DFT results

Nb on Hf's site next to a vacancy of O in monoclinic HfO2 in P21/c (on the O site with 3 Hf neighbours at a mean 2.08 Å, net spin 0 μB at charge +3 and 1 μB at charge +2) was studied in DFT-HSE06 (remark: the pair isn't bound at some charges; such energies were too low in their lab check), where its vertical emission energy for radiative capture of an electron by the defect in charge state +3 equals 1.54 eV and its vertical electron photoionization energy of the defect in charge state +2 equals 3.75 eV.
Within HISS, an interstitial Pt atom (Pt_{i}) in GaN (total magnetic moment 0 μB for q = +4 and 1 μB for q = +3) (remark: one charge is never the lowest (negative U); such values missed their lab check) is found to have a vertical emission energy for radiative capture of an electron by the defect in charge state +4 of 2.51 eV and a vertical photoionisation energy for hole release from charge state +4 of 1.55 eV.
Substitutional Sb on the N site (Sb_{N}) in beta-Si3N4 in P6_3/m (N site type: 3 × Si at mean 1.74 Å, spin polarization 1 μB at q = +3 and 0 μB at q = +2, metastable minimum used for q = +2) was studied in DFT-r2SCAN (remark: it has rearranged away from the named sites; such energies were too low in their lab check), where its vertical emission energy for radiative capture of an electron by the defect in charge state +3 equals 4.18 eV and its vertical photoionisation energy for hole release from charge state +3 equals 0.81 eV.
Within HISS, substitutional Pb on the Si site (Pb_{Si}) in low quartz (SiO2) (total magnetic moment 0 μB for q = 0 and 1 μB for q = -1) (remark: such values missed their lab check) is found to have a vertical emission energy for radiative capture of an electron by the defect in charge state 0 of 1.89 eV, a vertical electron photoionization energy of the defect in charge state -1 of 5.13 eV, a vertical transition energy for radiative hole capture, initial charge state -1 of 3.85 eV and a vertical photoionisation energy for hole release from charge state 0 of 7.08 eV.
Within DFT-HSE06, Ga on Hf's site in HfZrO4 in Pc (net spin 1 μB at charge 0 and 0 μB at charge -1) (remark: the same atoms are lower as another defect; such energies were too low in their lab check) is found to have a vertical emission energy for radiative capture of an electron by the defect in charge state 0 of 3.35 eV.
The S–Ni complex (S_{Si}–Ni_{i}) in Si (total magnetic moment 0 μB for q = 0 and 1 μB for q = -1, metastable configuration at q = 0) was studied in DFT-HSE06 (remark: it has rearranged away from the named sites; such energies were too low in their lab check), where its vertical emission energy for radiative capture of an electron by the defect in charge state 0 equals 0.29 eV, its vertical electron photoionization energy of the defect in charge state -1 equals 0.51 eV, its vertical transition energy for radiative hole capture, initial charge state -1 equals 0.63 eV and its vertical photoionisation energy for hole release from charge state 0 equals 0.85 eV.
Re on Zr's site in monoclinic ZrO2 in P21/c (net spin 0 μB at charge -3 and 1 μB at charge -4, in a metastable form at charge -3) was studied in HISS (remark: one charge is never the lowest (negative U); a lower electronic state was found; the host also self-traps holes; such values missed their lab check), where its vertical transition energy for radiative hole capture, initial charge state -4 equals 3.81 eV and its vertical photoionisation energy for hole release from charge state -3 equals 5.89 eV.
The O–Zn complex (O_{P}–Zn_{Ga}) in GaP (total magnetic moment 0 μB for q = 0 and 1 μB for q = -1) was studied in DFT-r2SCAN (remark: one charge is never the lowest (negative U); such energies were too low in their lab check), where its vertical emission energy for radiative capture of an electron by the defect in charge state 0 equals 0.09 eV, its vertical electron photoionization energy of the defect in charge state -1 equals 0.85 eV, its vertical transition energy for radiative hole capture, initial charge state -1 equals 1.00 eV and its vertical photoionisation energy for hole release from charge state 0 equals 1.75 eV.
Within DD-r²SCAN, a carbon divacancy (V_{C}–V_{C}) in 4H-SiC (on two quasi-cubic C lattice sites, total spin moment 0 μB in the 0 charge state and 1 μB in the -1 charge state) (remark: such values missed their lab check) is found to have a vertical emission energy for radiative capture of an electron by the defect in charge state 0 of 0.58 eV, a vertical electron photoionization energy of the defect in charge state -1 of 1.52 eV, a vertical transition energy for radiative hole capture, initial charge state -1 of 1.99 eV and a vertical photoionisation energy for hole release from charge state 0 of 2.92 eV.
Within DD-r²SCAN, Li on Ga's site in beta-Ga2O3 in C2/m (on the Ga site with 4 O neighbours at a mean 1.84 Å, net spin 3 μB at charge +1 and 2 μB at charge 0, in a metastable form at charge 0) (remark: the spin is unsure; the host also self-traps holes; such values missed their lab check) is found to have a vertical transition energy for radiative hole capture, initial charge state 0 of 0.57 eV and a vertical photoionisation energy for hole release from charge state +1 of 3.25 eV.
Within DFT-r2SCAN, a Ge vacancy (V_{Ge}) in zinc-blende SiGe (ordered alloy, total magnetic moment 0 μB for q = 0 and 1 μB for q = -1) (remark: the same atoms are lower as another defect; the spin is unsure; such energies were too low in their lab check) is found to have a vertical emission energy for radiative capture of an electron by the defect in charge state 0 of 0.34 eV, a vertical electron photoionization energy of the defect in charge state -1 of 0.52 eV, a vertical transition energy for radiative hole capture, initial charge state -1 of 0.25 eV and a vertical photoionisation energy for hole release from charge state 0 of 0.43 eV.